[r2SCAN+SOC] MoAlN2 (P3m1), (11-20) surface, 9.0 Å film (remark: doubtful: it includes the strain energy of another functional's geometry): surface energy γ = 1.2 J/m2
[MEAM (force field)] VPd5 (010) (Cmmm, #65), film thickness 17.1 Å: surface energy γ = 1.8 J/m2
[PBEsol] tungsten dinitride (11-20) (P6_422, #181), film thickness 12.6 Å: surface energy γ = 2.6 J/m2
[r²SCAN] CoFe (110) (Pm-3m, #221), film thickness 5.9 Å: surface energy γ = 2.7 J/m2
[EAM (force field)] Ti4Mo (010) (P2_1/m, #11), film thickness 6.5 Å (remark: doubtful): surface energy γ = 1.5 J/m2
[r²SCAN] HfNbTi3C5 (110) (I4mm, #107), film thickness 4.4 Å: surface energy γ = 1.8 J/m2
[HSE06] perovskite bismuth indate (100) (Pna2_1, #33), film thickness 6.0 Å: surface energy γ = 0.7 J/m2
[HSE06] PtAu3 (11-20) (R-3m, #166), film thickness 5.7 Å (remark: doubtful: it includes the strain energy of another functional's geometry): surface energy γ = 1.3 J/m2